First-principles data

Crystal, System, Method, Remark, Result
"RhCl(CO)2* dissociation to RhCl(CO)* + CO* on Rh-precovered RhAl(110) (Al/Rh termination, 15.8 Rh adatoms nm⁻²)", 1.01 nm² surface supercell, rev-vdW-DF2, the surface itself rearranges, "length of the breaking Rh-C bond in the transition state 2.67 Å; rigid-slab imaginary frequency at the first-order saddle point, given as a positive number 87 cm-1; Q_ads^TS (Bader, net) -0.53 e; ΔZPE‡ (forward) -0.01 eV"
the reaction Rh(cod)(Cp)* + O* → Rh(cod)* + cyclo[CH(O)CHCHCHCH]* on Rh(211) precovered with 7.9 O per nm², "1.78 nm² cell, cod: 1,5-cyclooctadiene", rev-vdW-DF2, "the barrier may be too high, as the path starts above the reactants' lowest state; the barrier may be too low, as DFT didn't follow the whole path; DFT didn't follow the whole path", "length of the breaking Rh-C bond in the transition state 2.21 Å; length of the forming C-O bond in the transition state 2.05 Å; rigid-slab imaginary frequency at the first-order saddle point, given as a positive number 321 cm-1; Q_ads^TS (Bader, net) -0.13 e; ΔZPE‡ (forward) 0.00 eV"